DFT results

Formula, Symmetry, Case, Method, Remark, Calculated minimum vertical band gap [eV]
Au2KCs3AsP, #6, +1% biaxial strain in the (001) plane, DFT (PBEsol), -, 0.840
Rb2AsI5, #107, -, PBEsol+D3(BJ), -, 2.142
K2SiGeH6, #6, -, SCAN+rVV10, -, 2.626
GaIn3ScN5, #160, -0.75% biaxial strain in the (0001) plane, mTASK, -, 1.253
zirconium germanate, #65, "-2.25% biaxial strain in the (010) plane, other dimensions held", revM11, -, 9.213
PbZnSSe, P63mc, at 3 GPa, TPSSh, -, 2.122
LuYRbF7, #38, on the lattice of CsYLuF7, DFT (PBEsol), -, 6.309
ordered ZnS0.5Se0.5, #186, -, hybrid DFT (HSE06), -, 2.662
ZrTiSe4, P2/m, +1.5% biaxial strain in the (100) plane, r²SCAN+D3(BJ), doubtful: the gap is so narrow that the bands may be crossed or inverted, 0.258
NbTa3Rb4O12, #229, -, hybrid DFT (HSE06), -, 3.258
Ga2B5N6P, #160, -, HSE12s, doubtful, 1.495
GaInSc2N4, #10, -, hybrid DFT (HSE06), -, 3.052